r2SCAN gives GeNbO4 (space group Pc) a mass per unit volume of 5.52 g/cm^3, an energy relative to the most stable decomposition products of 103 meV/atom and a cohesive energy (E_coh) of 5.88 eV/atom. r2SCAN gives Ta2CuB2 (space group Immm) a mass per unit volume of 13.20 g/cm^3, an energy relative to the most stable decomposition products of 137 meV/atom, a cohesive energy (E_coh) of 7.01 eV/atom and a Fermi-level density of states of 0.26 per eV per atom. r2SCAN predicts that ScTiCN (space group P4/mmm) has a mass per unit volume of 4.59 g/cm^3, a cohesive energy (E_coh) of 6.76 eV/atom and a Fermi-level density of states of 0.069 per eV per atom. r2SCAN+rVV10 gives BaAgSb (space group P-62m) a mass per unit volume of 6.79 g/cm^3, an energy relative to the most stable decomposition products of 144 meV/atom, a cohesive energy (E_coh) of 3.51 eV/atom and a Fermi-level density of states of 0.01 per eV per atom. r2SCAN predicts that Sr2LaScO5 (space group Pm) has a mass per unit volume of 5.14 g/cm^3, an energy relative to the most stable decomposition products of 60 meV/atom and a cohesive energy (E_coh) of 6.25 eV/atom. r2SCAN+rVV10 gives ordered Mg0.25Hg0.75O (space group P-1) a mass per unit volume of 10.16 g/cm^3, an energy relative to the most stable decomposition products of 51 meV/atom and a cohesive energy (E_coh) of 2.97 eV/atom. r2SCAN+rVV10 gives NdPd2Sb (space group P63/mcm) (no spin) a mass per unit volume of 9.59 g/cm^3 and a Fermi-level density of states of 0.128 per eV per atom. r2SCAN gives Hf5Fe2Cu (space group P4/mmm) a mass per unit volume of 12.57 g/cm^3, an energy relative to the most stable decomposition products of 77 meV/atom, a cohesive energy (E_coh) of 5.71 eV/atom and a Fermi-level density of states of 0.75 per eV per atom. r2SCAN predicts that VCu2Zn (space group P4/mmm) has a mass per unit volume of 8.12 g/cm^3, an energy relative to the most stable decomposition products of 10 meV/atom, a cohesive energy (E_coh) of 3.54 eV/atom and a Fermi-level density of states of 0.42 per eV per atom. r2SCAN+rVV10 gives YTaF8 (space group P21) a mass per unit volume of 4.24 g/cm^3, an energy relative to the most stable decomposition products of 39 meV/atom and a cohesive energy (E_coh) of 5.85 eV/atom. r2SCAN gives RhNbO4 (space group P21212) a mass per unit volume of 6.54 g/cm^3, an energy relative to the most stable decomposition products of 42 meV/atom and a cohesive energy (E_coh) of 5.89 eV/atom. r2SCAN gives Zn2Au2O3 (space group P21/c) a mass per unit volume of 10.14 g/cm^3, an energy relative to the most stable decomposition products of 47 meV/atom and a Fermi-level density of states of 0.10 per eV per atom. r2SCAN+U predicts that IrV2O5 (space group Pc) has a mass per unit volume of 7.39 g/cm^3 and an energy relative to the most stable decomposition products of 132 meV/atom. r2SCAN predicts that Mg2RhPt (space group Fm-3m) has a mass per unit volume of 9.61 g/cm^3, a cohesive energy (E_coh) of 4.37 eV/atom and a Fermi-level density of states of 0.334 per eV per atom. r2SCAN gives VNiSi2 (space group Cmmm) a mass per unit volume of 5.67 g/cm^3, an energy relative to the most stable decomposition products of 53 meV/atom, a cohesive energy (E_coh) of 5.14 eV/atom and a Fermi-level density of states of 0.36 per eV per atom. r2SCAN gives CsBiSe3 (space group P-1) (no spin) a mass per unit volume of 5.27 g/cm^3 and a cohesive energy (E_coh) of 2.83 eV/atom.